Calculated properties

With r2SCAN+D3(BJ), we obtain for SrPbF4 (space group P4/nmm) (on the lattice of BaPbF4) (remark: doubtful) a hole mass (harmonic mean over directions) of 5.499 m_e.